[HSE06] monoclinic ZrO2 (P2_1/c, #14), La_Zr–Si_Zr center, defect charge 0, electron spin 1/2, point symmetry ~C1 (remark: a lower, rearranged state exists): total spin population on the La atoms = 0.01 electrons, total spin population on the O atoms = 1.02 electrons, total spin population on the Si atoms = 0.00 electrons, total spin population on the Zr atoms = -0.02 electrons
[DD-PBE0 on HSE06 geometries] hexagonal La2O3, Sn_La, S = 1/2 center, net charge 0, symmetry ~C3v (remark: this charge is never the stable one): total spin population on the La atoms = 0.05 electrons, total spin population on the O atoms = 0.52 electrons, total spin population on the Sn atoms = 0.44 electrons